Simulation summary

According to GFN1-xTB (tight binding), the point defect As_S (site 1 of 4) in hexagonal niobium tungsten molybdenum sulfide (NbW2MoS8) in P-6m2, #187 (1 of 24 replaced) has a density of states N(E) averaged over approximately EF ± 0.4 eV of 0.352 states/eV per atom. According to LDA, orthorhombic tin lead chromium oxide (SnPbCr2O8) in Immm, #71 has a magnetic moment of 0.33 μ_B/atom. At the PBEsol level, the point defect Al_Si (site 3 of 3) in monoclinic Si5C3Ge2 in C2, #5 (x_Al = 6.67%) shows a lattice constant a of 10.48 Å, a unit cell dimension b of 4.832 Å, a c lattice constant of 7.562 Å, a mean dopant–neighbour distance over the 2 closest atoms of 2.038 Å and a volume change per atom of 0.372 %. According to GFN1-xTB (tight binding), monoclinic ordered Al0.25In0.25Ga0.5P0.75As0.25 in Pm, #6 has a Voigt–Reuss–Hill shear modulus of 31.84 GPa, a Hill-averaged Young's modulus of 82.73 GPa, an isotropic Poisson ratio (VRH) of 0.299, a Vickers hardness HV from an empirical formula of 4.808 GPa, a longitudinal wave speed cL in a polycrystal of 5.238 km s⁻¹ and a vt (polycrystal) of 2.805 km s⁻¹. At the rev-vdW-DF2 level, the point defect C_N (4-fold site) in monoclinic AlBN2 in Cm, #8 (1 of 16 replaced) shows a lattice constant a of 5.739 Å, a unit cell dimension b of 2.702 Å, a c lattice constant of 4.879 Å, a mean dopant–nearest-neighbour distance of 1.543 Å and a volume change per atom of 1.375 %. At the PBE level, monoclinic ordered Zr0.5Ti0.5O2 in P21, #4 shows an enthalpy of formation of -3.18 eV atom⁻¹. In the lab, ZrTiO4 (Pbcn) shows a formation enthalpy of -2024.1 kJ/mol (298 K). At the revTPSS level, the point defect O_i (q = 0) in triclinic Bi3SbSTe5 in P1, #1 (relative to the pure elements, supercell of 30 atoms) (remark: doubtful: it includes the strain energy of another functional's geometry) shows a formation energy E_f of -0.62 eV. According to r2SCAN, the point defect V_Te (q = 0) (next to 4 Bi, 1 In and 1 Sb) in a sheet of Bi2InSbTe6 (20-atom supercell) (remark: doubtful) has an E_vac − EF of 4.60 eV. At the PET-OMAD-S (machine-learned potential) level, orthorhombic MgSiN2 in Pna21 shows an atomic volume of 10.7 Å3/atom. According to PBEsol, a neutral C vacancy in In4CN3 in Pm-3m (32-atom cell) has a mean radial displacement of the defect's first coordination shell (positive outward) of 0.112 Å and a displacement d_max of the most displaced host atom of 0.112 Å. At the PBEsol level, rhombohedral ordered Ba0.5Sr0.5TiO3 in R3m, #160 (remark: doubtful: the cell and its end members may not have kept one structure) shows an energy of mixing ΔE_mix (reference states: BaTiO3 and SrTiO3, both in space group R3m) of 8.823 meV/atom. At the PBE+D3 level, a 2D sheet of hexagonal BiTeCl (bismuth tellurium chloride) in P63mc, #186 (thickness of 4 layers) shows a cleaving energy of 0.37 J m-2. According to PBE, TaNiSi2 in Pmn21 has a lattice constant a of 4.083 Å, a unit cell dimension b of 5.347 Å, a c lattice constant of 4.920 Å, a theoretical density of 9.145 g cm⁻³, a ⟨dNN⟩ of 2.433 Å and a smallest interatomic separation of 2.383 Å. According to r2SCAN, a (100) slab of tetragonal Y-Au compound Y3Au2 in P4/mbm, #127 (12.1-Å-thick slab) has a density of states N(E) averaged over approximately EF ± 0.2 eV of 1.080 states/eV per atom. At the HSE06@PBE level, a sheet of Sn3S2Se4 in R3 (1 layer) (remark: doubtful) shows an ionization potential of 6.73 eV. At the PBE+D3 level, a (10-10) slab of wurtzite aluminium nitride in P63mc, #186 (16.1-Å-thick slab) (remark: doubtful: it includes the strain energy of another functional's geometry) shows a surface energy γ of 2.78 J m-2. At the HSE06@PBE level, a 2D sheet of hexagonal ordered In0.5Ga0.5Se in P63mc, #186 (thickness of 4 layers) shows a theoretical minimum direct energy gap of 1.202 eV. At the rVV10 level, a (101) film of CaCo2As2 (about 11 Å thick (on the ordered crystal's own axes), with Sb for the outermost As) shows a density of states N(E) averaged over approximately EF ± 0.2 eV of 0.820 states/eV per atom and a maximum local spin moment of 0.000 μB. According to SevenNet-l3i5+D3(BJ) (machine-learned potential), monoclinic zinc hafnium oxide (ZnHfO3) in C2/m, #12 has a Debye temperature derived from elastic moduli of 349.6 K. According to r2SCAN+rVV10, a (001) slab of tetragonal iridium palladium nickel germanide (IrPd2NiGe2) in P-4m2, #115 (19.1-Å-thick slab) has a density of states N(E) averaged over approximately EF ± 0.2 eV of 0.408 states/eV per atom. According to r2SCAN, the (010) surface of SnIn in C2/m (10.1 Å film) has an E_vac − EF of 4.05 eV. According to PBE+D3(BJ), the point defect As_Se (site 4 of 7) in trigonal ordered AlSe0.875S0.125 in P3m1, #156 (1 of 28 replaced) has a lattice constant a of 3.724 Å, a c lattice constant of 32.02 Å, a mean dopant–neighbour distance over the 3 closest atoms of 2.396 Å and a volume change per atom of -0.287 %. At the PBE level, rhombohedral tin platinum selenide (SnPt2Se6) in R-3, #148 shows a density of states N(E) averaged over approximately EF ± 0.4 eV of 0.178 states/eV per atom. According to PBE, the point defect V_Pt (q = 0) in a sheet of PtS2 (platinum disulphide) (biaxially strained in plane by +2%, supercell of 36 atoms, sulfur-rich) (remark: doubtful: it includes the strain energy of another functional's geometry) has a formation energy E_f of 2.89 eV.